r²SCAN predicts that an O atom (bonded to 2 In, 1 Ga and 1 Zn; to 2 In and 1 Ga without the defect; 3.86 Å from the defect) at an O vacancy holding two H (charge +2; as one H on metal and a hydroxyl; the missing O was bonded to 3 Zn; nearest metals Zn at 1.8 Å, Zn at 2.2 Å, Zn at 2.5 Å, Zn at 3.2 Å and In at 3.7 Å) in amorphous phase of InGaZnO₄ (270 K/ps quench) (remark: not checked against measurements; a learned potential made the glass; without the cell's charged background, about 0.2 eV higher per unit of positive charge; with the core hole its sign may differ) has an initial-state O 1s binding energy relative to the average for oxygen in the defect-free film of 0.30 eV and a defect-induced initial-state shift in the O 1s binding energy of the same atom of 0.55 eV.
r²SCAN gives an O atom (bonded to 2 In and 2 Zn; 3.89 Å from the defect) at interstitial H (charge +1; as a hydroxyl; nearest metals Zn at 2.6 Å, In at 2.8 Å, Zn at 2.8 Å, In at 2.9 Å and Ga at 3.0 Å) in amorphous oxide with a metal composition of In:Ga:Zn = 5:1:3 (remark: not checked against measurements; a learned potential made the glass; includes a lasting rearrangement of the glass; without the cell's charged background, about 0.2 eV higher per unit of positive charge; with the core hole its sign may differ) an initial-state O 1s binding energy relative to the average for oxygen in the defect-free film of -0.64 eV and a defect-induced initial-state shift in the O 1s binding energy of the same atom of 0.07 eV.
r²SCAN predicts that an O atom (bonded to 1 Ga and 2 Zn; 2.92 Å from the defect) at an O vacancy (charge 0; the missing O was bonded to 1 Ga and 3 Zn; nearest metals Zn at 1.4 Å, Zn at 1.6 Å, Zn at 2.0 Å, Ga at 2.5 Å and Zn at 2.9 Å) in amorphous oxide with a metal composition of In:Ga:Zn = 1:3:6 (remark: not checked against measurements; a learned potential made the glass; with the core hole its sign may differ) has an initial-state O 1s binding energy relative to the average for oxygen in the defect-free film of -0.24 eV and a defect-induced initial-state shift in the O 1s binding energy of the same atom of -0.16 eV.
r²SCAN gives an O atom (bonded to 3 In and 1 Ga; 2.94 Å from the defect) at interstitial H (charge -1; as a hydroxyl; nearest metals Ga at 2.5 Å, In at 2.6 Å, Ga at 2.8 Å, In at 3.2 Å and In at 3.3 Å) in amorphous In-Ga oxide (In:Ga = 1:1) (remark: not checked against measurements; a learned potential made the glass; metals trap two of the electrons, and in HSE06 such forms are almost never as stable as charge +1; without the cell's charged background, about 0.2 eV higher per unit of positive charge; with the core hole its sign may differ) an initial-state O 1s binding energy relative to the average for oxygen in the defect-free film of 0.04 eV and a defect-induced initial-state shift in the O 1s binding energy of the same atom of 0.10 eV.